## NdPm2SmN4 in P2/m, no. 10
DFT (r2SCAN) results
mean electron effective mass: 0.13 electron masses

## ZnPbP14 in Pnma, no. 62
DFT (r2SCAN) results
theoretical band gap: 1.46 eV